Crystal	Symmetry	Functional	Remark	net magnetization [μB/atom]
Mg₂TiO₄	Imma, No. 74	HSE06	-	0.00
LiFeScS₃	P6₃22, No. 182	r2SCAN+rVV10	-	0.00
K₄CuNiS₄	I222, No. 23	r2SCAN	-	0.00
Ti₃ZnGa₃Al₃	Amm2, No. 38	r2SCAN	-	0.00
RhP₂	Pa-3, No. 205	PBE	-	0.00
Co₃Se₄O₁₀Cl₂	C2/m, No. 12	r2SCAN	-	0.16
Fe2BrF5	P4/mmm	r2SCAN	-	0.00
BaLaCoMnO₆	P-1, No. 2	r2SCAN+U	-	0.00
RaBaI₃	Cmc2₁, No. 36	r2SCAN+rVV10	-	0.00
KTaB₂O₆	Pmn2₁, No. 31	r2SCAN	-	0.00
Co₂IrGa₂	P4/mmm, No. 123	LDA	the magnetic order is undecided	0.32
NaPrMn₂O₆	Imm2, No. 44	r2SCAN	4f moments left out	0.00